First-principles data

| Crystal | Space group | Case | Method | Volume [A^3/atom] |
|---|---|---|---|---|
| As<sub>2</sub>FePdSr | F222, No. 22 | +1.6% [001] uniaxial strain | DFT (PBEsol) | 19.3 |
| InAlPAs | Cm | - | DFT (PBEsol) | 24.0 |
| CdGeSe<sub>4</sub>Sr | Ama2, No. 40 | - | PET-OMat-S (machine-learned potential) | 29.2 |
| CdLa<sub>2</sub>O<sub>6</sub>Pt | R-3, No. 148 | +2.4% [1-100] uniaxial strain | HSE06 hybrid DFT | 13.8 |